DFT results

At the DD-PBE0 on HSE06 geometries level, Hf on Si's site next to Hf on Si's site in alpha-quartz SiO2 in P3221 (charge -1, spin 1/2, about C1 symmetry, nucleus: Si with 4 O at 1.58 to 1.63 Å, 5.15 Å from the atom with the most spin) (remark: the isotropic part lacks core polarization) shows an isotropic ²⁹Si hyperfine coupling a of -9.49 MHz and an axial ²⁹Si hyperfine coupling b (A∥ = a + 2b) of -0.77 MHz.
At the harmonic transition-state theory on r2SCAN+rVV10//rev-vdW-DF2 level, the reaction Ni(EtCp)2* → Ni(EtCp)* + (EtCp)* on Al/Ni-terminated NiAl(110) precovered with 11.0 H per nm² (slab cell with a surface area of 1.64 nm²) (remark: the same calculation in rev-vdW-DF2 missed its lab check on clean surfaces' barriers; any barrier to entering the layer is left out; may be too fast, as any rise to the separated fragments isn't counted) shows a log10 of the reaction probability per collision from the gas (300 °C, if the layer doesn't block it) of -6.9.
According to r2SCAN, a Ga atom (with a share of the trapped electrons; neighbours O at 1.94, 1.96 and 1.97 Å; nearest metal Zn at 2.61 Å; 1.34 Å from the defect) at an O vacancy (charge 0; the missing O was bonded to 2 Ga and 1 Zn; nearest metals Ga at 1.3 Å, Zn at 1.9 Å, Ga at 2.7 Å, Zn at 2.8 Å and In at 3.4 Å) in amorphous mixed oxide of indium, gallium and zinc in the atomic proportions 2:1:2 (remark: not checked against measurements; a learned potential made the glass; includes a lasting rearrangement of the glass; with the core hole its sign may differ) has an initial-state Ga 1s binding-energy shift (relative to its element's mean in the defect-free film) of 0.21 eV and an initial-state Ga 1s binding-energy shift (relative to the same atom without the defect) of 0.07 eV.
According to RPBE, a single Sb atom adsorbed at the B step edge (triangular microfacet) of Ru(0001) (remark: not checked against measurements) has an adsorption energy at the step's foot, from the free atom (negative if bound) of -4.428 eV.